Calculated properties

| Crystal | Symmetry | Theory | Result |
|---|---|---|---|
| triclinic Hg3SeS3 | No. 2 | r2SCAN+rVV10 | D_calc 7.35 g/cc; formation energy ΔE_cp relative to the most competing phases 84 meV/atom; E_coh 2.15 eV atom⁻¹ |
| LiBeCl3 | C2221 | r2SCAN meta-GGA | electronic dielectric permittivity ε_el (r2SCAN meta-GGA) 2.52 |
| tetragonal Ti5Nb4Ga | No. 123 | DFT (PBE) | heat of formation -0.1 eV atom⁻¹ |
| orthorhombic Ca2ZnSi3 | No. 69 | r2SCAN meta-GGA | atomic volume 21 Å3/atom |